tetragonal Na$_4$OI$_2$ (I4/mmm, #139) by AM05 -> E$_{form}$ -1.4 eV/atom
tetragonal In$_2$GaPSb$_2$ (P$\bar{4}$m2, #115) by r2SCAN (remark: without LO-TO splitting) -> highest-frequency Γ mode without LO–TO splitting 300 cm-1